Simulation summary

According to r2SCAN, an O atom (bonded to 1 In, 1 Ga and 1 Zn; 3.31 Å from the defect) at an O vacancy holding one H (charge -1; as H on metal; the missing O was bonded to 2 In, 1 Ga and 1 Zn; nearest metals Zn at 1.8 Å, In at 1.8 Å, Ga at 1.9 Å, In at 2.7 Å and Ga at 3.3 Å) in a-InGaZnO4 model prepared by cooling at 270 K/ps (remark: such values missed their lab check; a learned potential made the glass; it may ionize in a larger cell; metals trap two of the electrons, and in HSE06 such forms are almost never as stable as charge +1; includes a lasting rearrangement of the glass) has a ¹⁷O quadrupolar coupling constant C_Q of 4.73 MHz and an asymmetry parameter η of the electric field gradient tensor of 0.29.